## (NH₄)₂MoCl₆ [C2/m]
r2SCAN+U+rVV10 results
average Bader volume of N: 14.8 Å3
average Bader volume of H: 2.9 Å3
average Bader volume of Mo: 12.2 Å3
average Bader volume of Cl: 28.8 Å3

## Ti10Ga3Sb3 [P-62m]
r²SCAN results
average Bader volume of Ti: 12.9 Å3
average Bader volume of Ga: 22.7 Å3
average Bader volume of Sb: 27.8 Å3

## Th₃Pd₄ [R-3]
r²SCAN results
average Bader volume of Th: 22.5 Å3
average Bader volume of Pd: 23.0 Å3

## Sr4RhCl3 [P2/c]
r2SCAN+rVV10 results
average Bader volume of Sr: 22.4 Å3
average Bader volume of Rh: 50.2 Å3
average Bader volume of Cl: 34.8 Å3

## 12L-perovskite Ba₄CeIr₃O₁₂
r²SCAN results
average Bader volume of Ba: 23.0 Å3
average Bader volume of Ce: 14.9 Å3
average Bader volume of Ir: 11.6 Å3
average Bader volume of O: 12.8 Å3

## Zr₃Pt [Pm-3n]
r²SCAN results
average Bader volume of Zr: 17.0 Å3
average Bader volume of Pt: 29.7 Å3

## C₄H₄BrCuO₄PS [P2₁/c]
r2SCAN+rVV10 results
average Bader volume of Cu: 10.7 Å3
average Bader volume of H: 3.8 Å3
average Bader volume of C: 11.6 Å3
average Bader volume of P: 3.3 Å3
average Bader volume of O: 15.2 Å3
average Bader volume of S: 25.2 Å3

## CrSbO4 [I-4m2]
r2SCAN+U results
average Bader volume of Cr: 7.9 Å3
average Bader volume of Sb: 9.1 Å3
average Bader volume of O: 13.9 Å3

## KAg₂InCl₆ [R3]
r2SCAN+rVV10 results
average Bader volume of K: 20.5 Å3
average Bader volume of Ag: 20.0 Å3
average Bader volume of In: 13.7 Å3
average Bader volume of Cl: 29.9 Å3

## Tl₂EuP₄O₁₂ [I-4]
r²SCAN results
average Bader volume of Tl: 28.2 Å3
average Bader volume of Eu: 18.0 Å3
average Bader volume of P: 3.0 Å3
average Bader volume of O: 16.1 Å3

## CaLaAl₂ [Amm2]
r²SCAN results
average Bader volume of Ca: 16.6 Å3
average Bader volume of La: 28.9 Å3
average Bader volume of Al: 36.0 Å3

## Nd₂O₂(O₂) [C2/m]
r²SCAN results
average Bader volume of Nd: 16.5 Å3
average Bader volume of O: 13.6 Å3